crystal  space group  theory  remark  E$_{f}$ [eV per atom]
NbAsSe5  P21/m  r2SCAN+D3(BJ)  -  -0.5
La$_{2}$Fe$_{2}$Al$_{2}$C  C2/m, No. 12  HSE06 hybrid DFT  doubtful: it includes the strain energy of another functional's geometry  0.1
PtSi$_{2}$  Pnnm, No. 58  HSE06 hybrid DFT  doubtful: it includes the strain energy of another functional's geometry  -0.5
LaGa  Cmcm, No. 63  r2SCAN+SOC  -  -0.6
Ti2FePtSb2  I-42d  DFT (PBEsol)  -  -0.7
Sc3Cu2Zn  P4/mmm  MS-PBEl  doubtful: it includes the strain energy of another functional's geometry  -0.3
MoRh4Pt4  I4/mmm  DFT (PBEsol)  -  -0.2
CsCl-type LaTl  -  r2SCAN meta-GGA  -  -0.5